monoclinic ZrO2, complex formed by a Nb atom occupying a Zr lattice site and the F interstitial, charge -1, spin 1/2, about C1 symmetry, nucleus: Zr with 7 O at 2.04 to 2.30 Å, 3.8 Å from the atom with the most spin; DD-PBE0 on HSE06 geometries (remark: not checked against measurements); C_Q(⁹¹Zr): -28.4 MHz